Calculated properties

## trigonal Sc3N2S in P-3m1, #164
DFT-r2SCAN results
reflectivity at 450 nm: 19 %
reflectivity at 550 nm: 15 %
reflectivity at 633 nm: 22 %
reflectivity at 650 nm: 24 %

## monoclinic K3NdAc2Se6 in C2/m, #12
r2SCAN+rVV10 results
ΔE(VB1–VB2): 0.00 eV

## orthorhombic Ti5Ru6In in Immm, #71
DFT-r2SCAN results
perceptual lightness L*: 81
redness (a*): -1
b* (CIELAB color): -1
chroma (C*ab): 1

## tetragonal Sc5Ir4In in P4/mmm, #123
DFT-r2SCAN results
unscreened free-carrier plasma energy ħω_p: 3.77 eV
lowest of the three principal unscreened plasma energies: 3.66 eV
position of the lowest plasmon resonance: 12.59 eV
−Re(ε)/Im(ε) at a wavelength of 633 nm: 0.38
opaque-surface solar absorptance α_sol: 41 %
visible light transmittance of a 10 nm film: 35 %